DFT results

We ran RPBE on F adatom on clean Ni(111) (θ = 1.20 nm⁻²) and found that its shortest F-Ni bond length between adsorbate and surface is 2.08 Å.

When HF adsorbed on bare NiO(100) (coverage 0.73 per nm², intact) is calculated with r²SCAN+rVV10 (remark: no Hubbard U; at best metastable, as a reacted form is lower in r2SCAN+rVV10), the shortest F-Ni bond length between adsorbate and surface is 2.12 Å, the d_min(H···O) for F-H···O hydrogen bonds donated by the adsorbate is 1.30 Å and the largest-magnitude change in F-H bond length on adsorption (signed) is 0.159 Å.